Simulation summary

Crystal  Space group  System  Functional  Remark  Average electron effective mass [mₑ]
AuLiRb$_2$H$_6$  I4/mmm  +1% uniaxial strain parallel to [100]  HSE06 hybrid DFT  doubtful  0.90